At the DFT (PBE) level, a neutral O vacancy (VO) (next to 1 Zr) in monoclinic PZT 50/50 (space group Pm, #6) (30-atom host supercell, chemical potentials taken from the elemental phases) (remark: doubtful: it includes the strain energy of another functional's geometry) shows an E_f of 4.85 eV.
According to r2SCAN meta-GGA, a neutral Pb-on-Br antisite (PbBr) in laurionite-type HPbOBr (32-atom host supercell, chemical potentials taken from the elemental phases) has an E_f of 4.33 eV.